formula  symmetry  case  theory  remark  result
monoclinic HfO2  P21/c  Sn on Hf's site next to Sn on Hf's site, charge -2, atom: Sn with 7 O at 2.16 to 2.63 Å, part of the defect  r²SCAN ΔSCF  such values missed their lab check, which had only other elements  ΔEB(Sn 3d) relative to Sn_Hf (q = 0) -2.31 eV; Sn 3d BE shift due to initial-state effects, relative to the Sn-on-Hf defect at q = 0 -2.14 eV; final-state contribution to the Sn 3d core-level shift relative to Sn on the Hf site in charge state 0 -0.17 eV
free-standing (111) slab of polar orthorhombic (Pca21) HfO2 with 6 cation layers  -  polar axis c, OH⁻ and H⁺ added on the positive and negative faces (1 × each), co-doped 2 Y for Hf and 1 O vacancy per 45 Å² cell, dopants in the positive face's top cation layer  PBEsol on r²SCAN+rVV10 geometries  not checked against measurements; includes a lasting rearrangement of the host; sensitive to the arrangement of H  dopant-induced shift in the vacuum-level step ΔE_vac (P+ surface minus P− surface) -0.91 eV
InGaZnO4 (amorphous, quench rate = 270 K/ps)  -  O atom (neighbours Ga at 1.84 Å (which has 4 O), Zn at 2.02 Å (4 O), In at 2.03 Å (4 O); 3.01 Å from the defect) at an O vacancy (charge 0; the missing O was bonded to 1 In and 2 Zn; nearest metals Zn at 1.7 Å, Zn at 1.7 Å, In at 2.5 Å, Ga at 3.6 Å and Zn at 3.6 Å)  LAK with a full core hole on r²SCAN geometries  such values missed their lab check; a learned potential made the glass  O K-edge NEXAFS onset shift referenced to the same atom without the defect -0.89 eV; ΔE_centroid (O K-edge XAS, relative to the same atom without the defect) -0.05 eV
AlAs (F-43m) with Mg replacing 3.12% of the Al atoms (6.8×10²⁰ cm⁻³)  -  periodic neutral impurities, r2SCAN lattice of the undoped host, spin-orbit coupling neglected  HSE06 on r²SCAN geometries  not checked against measurements  energy of the VBM above the Fermi level for the undoped host at the same hole concentration, assuming rigid bands 0.150 eV; density of states at the Fermi energy for a rigid-band model of the pristine host with equal hole density 6.7e+21 per eV per cm³
uncovered (111) face of platinum  -  O atom (bonded to Mo, and to Pt of the surface) of intact adsorbed MoO2Cl2, surface concentration Γ = 0.94 nm⁻²  RPBE ΔSCF on r²SCAN+rVV10 geometries  its lab check passed, but had no case like this; partly dissociated, with a bond stretched by over 18%  O 1s binding energy (referenced to the Fermi level, calibrated to one measured line) 529.83 eV
RuCl4* dissociating into RuCl3* and Cl* on Ru/Si-terminated RuSi (CsCl type) (110) precovered with 7.2 CH3 per square nanometre  -  slab area 0.97 × 10⁻¹⁴ cm² per cell  r²SCAN+rVV10//rev-vdW-DF2  the same calculation in rev-vdW-DF2 missed its lab check on clean surfaces' barriers; the surface itself rearranges; the layer rearranges into a higher form than its reference, and a lower one may exist; the saddle has no imaginary mode on a rigid slab; may be bound too weakly, as this method favours another spin  transition-state energy relative to the adsorbed reactant 0.89 eV
Nb at the coincidence interface between Ru(0001) and bcc Ta(110)  -  one solute per 0.76 nm² of interface, lattice-matched at 6:5 surface cells with a 19.5° twist, mismatch strain of 0.2% and -1.8% taken up by Ta  r2SCAN meta-GGA  not checked against measurements; an idealized interface, with no sites tried inside the Ta; the conductor would break within itself first  ΔE_seg^s, bulk Ru substitutional site → Ru fracture surface (negative if segregation is favored) -0.45 eV
gas-phase ligand exchange between Ta(CH3)3Cl2 and Zn(C2H5)2 to form Ta(C2H5)(CH3)3Cl and Zn(C2H5)Cl  -  -  PW6B95-D3(BJ) on a saddle from the learned potential OrbMol-v2  not checked against measurements; DFT didn't confirm this saddle  singlet TS electronic energy with respect to the isolated reactants 10.2 kJ/mol
bare (-111) surface of the monoclinic polymorph of ZrO2  -  ordered monolayer of the carboxylic acid C12H25NO2 (R-COOH → RCOO* + H*, R = 11-aminoundecyl, H* on a surface anion), 4.51 molecules per square nanometre, with 2 in the computational cell  BEEF-vdW on rev-vdW-DF2 geometries  this kind of calculation missed its lab check; such changes were mostly too negative  work function shift relative to the uncoated surface, from the vacuum potential step in the absence of band bending -1.80 eV
free-standing β-Ga2O3 (100) slab (C2/m phase) with 6 cation layers  -  indexed on a 12.2 × 3.0 × 5.8 Å cell, 2×1 cell, bare, doped with 1 Sn for Ga and 1 N for O per 35 Å² cell, dopants in the outermost cation layer  LDA on r²SCAN+rVV10 geometries  the same calculation in r2SCAN+rVV10 missed its lab check  segregation energy from the film's middle (negative if favorable) 0.024 eV per Sn
alpha-GaN  -  vacancy–Sc complex (V_Ga–Sc_Ga), in the q = -3 charge state  r2SCAN meta-GGA  -  net atomic charge from Bader analysis for one N atom 3.5 Å from the center of the defect -1.67 e; net atomic charge from Bader analysis for one Ga atom 3.8 Å from the center of the defect 1.60 e; net atomic charge from Bader analysis for one Ga atom 4.1 Å from the center of the defect 1.61 e; mean QTAIM charge q(Ga) of 2 atoms 4.4 Å from the centre of the defect 1.60 e
the reaction Rh(Me-amd)(CO)2* → Rh(Me-amd)(CO)* + CO* on Rh(111) precovered with 6.4 CH3 per nm²  -  1.57 nm² cell, Me-amd: N,N'-dimethylacetamidinate  optB88-vdW//rev-vdW-DF2  the same calculation in rev-vdW-DF2 missed its lab check on clean surfaces' barriers; the saddle has no imaginary mode on a rigid slab  transition-state energy relative to the adsorbed reactant 0.05 eV; ΔΔE_TS (covered − clean, each vs. gas phase) 0.69 eV
gas-phase reaction Mo(CO)5 + SiH(OSiH3)3 → MoH(Si(OSiH3)3)(CO)5  -  second reactant: a molecular model of a hydride; surface modeled: silica  r²SCAN-D4//ωB97X-D3(BJ)  not checked against measurements; the bond is only partly broken in the product  ΔH of reaction at 298 K -70.1 kJ/mol
otherwise H-passivated Ge(001)-2×1 surface  -  reaction SiH2CH3* + H* → SiH2* + CH4(g) (elimination from an adsorbed fragment; the group's CH3 leaves with the other site's H) at neighbouring atoms of two dimers in one row (Ge-SiH2CH3 and Ge-H), slab model with a 2.56 nm² lateral cell  HSE06-D3(BJ)//r²SCAN+rVV10 with a ωB97M-V cluster correction  not checked against measurements; a lower path may exist; a spin crossing wasn't calculated; a state with two lone dangling bonds may have a lower, spin-polarized form  forward activation energy 2.70 eV
amorphous mixed oxide of indium, gallium and zinc in the atomic proportions 4:1:1  -  O atom (neighbours In at 2.15 Å (which has 6 O), In at 2.18 Å (6 O), Zn at 2.20 Å (5 O), In at 2.24 Å (6 O)), pristine structure from quench run 6, 1 eV line broadening, absolute energy scale set by the measured peak of ZnO  LAK with a full core hole on r²SCAN geometries  not checked against measurements; a learned potential made the glass  X-ray absorption cross-section σ at O K-edge peak 1 of 2 1.41 Mb; O K-edge XAS intensity at the top of peak 2 of 2 (as a cross section) 0.78 Mb
amorphous mixed oxide of indium, gallium and zinc in the atomic proportions 1:4:1  -  O atom (bonded to 3 Ga; 2.85 Å from the defect) at an O vacancy holding two H (charge 0; as two H on metals; the missing O was bonded to 1 In, 1 Ga and 1 Zn; nearest metals Ga at 1.7 Å, Zn at 2.1 Å, In at 2.3 Å, Ga at 3.3 Å and Ga at 3.7 Å)  r2SCAN meta-GGA  such values missed their lab check; a learned potential made the glass  electric quadrupole coupling constant C_Q of the O-17 nucleus 4.56 MHz; EFG asymmetry parameter η 0.50